Simulation summary

PW6B95-D3(BJ)//ωB97X-D3(BJ) gives gaseous Mo(OOH)I3 (remark: the singlet is spin-contaminated, so the true gap may be twice this) an energy of the singlet relative to the triplet of 29.7 kJ/mol.